Calculations on P_{i} in aluminum antimonide (AlSb) (atoms exchanged with reservoirs of the pure elements) with HSE (remark: a lower state may be missing; not checked against measurements) yield a formation energy with Fermi level in mid gap of 2.41 eV, a most stable charge with Fermi level in mid gap of -1 e, a formation energy with Fermi level at valence band top (charge +1) of 1.93 eV and a formation energy with Fermi level at valence band top (charge -1) of 3.29 eV. Calculations on Ba_{Al} in aluminum arsenide (AlAs) (atoms exchanged with reservoirs of the pure elements) with rev-vdW-DF2 with HSE06 band edges (remark: not converged with the cell's size; not checked against measurements) yield a formation energy with Fermi level in mid gap of 1.71 eV and a most stable charge with Fermi level in mid gap of 0.00 e. Calculations on K_{i} in α-quartz silica (atoms exchanged with reservoirs of the pure elements) with HSE (remark: a lower state may be missing; not checked against measurements) yield a formation energy with Fermi level in mid gap of 0.27 eV, a most stable charge with Fermi level in mid gap of 1 e and a formation energy with Fermi level at valence band top (charge +1) of -3.64 eV. With r2SCAN+rVV10 with HSE06 band edges, we obtain for Cr on Mo's site in 2H-MoSe2 (P63/mmc) (with the pure elements as reservoirs) (remark: a lower state may be missing; not checked against measurements) a formation energy with Fermi level in mid gap of 1.11 eV and a most stable charge with Fermi level in mid gap of 0.00 e.